Computed values

We ran DFT (PBEsol) on a neutral vacant tin site in monoclinic SnSiO4 (Pc) (24-atom cell) (remark: doubtful: the cell isn't fully relaxed) and found that its theoretical largest gap near E_F is 2.072 eV and its theoretical energy separation between the highest filled and lowest empty states is 0.000 eV. We ran DFT (LDA) on a (100)-oriented surface of FeB-type hafnium monosilicide (Pnma) (3.4 Å film) and found that its density of states N(E) averaged over approximately E_F ± 0.2 eV is 0.810 states/eV per atom. When a neutral vacant copper site (site 2 of 3) in trigonal CdCu3S4 (P3m1) (32-atom cell, from the pure elements) is calculated with DFT (PBE) (remark: doubtful: it includes the strain energy of another functional's geometry), the E_form is 1.89 eV. When a (11-20)-oriented surface of rhombohedral GaAlPSb (R3m) (8.2 Å film) is calculated with DFT (PBEsol), the theoretical VBM–CBM gap is 0.61 eV.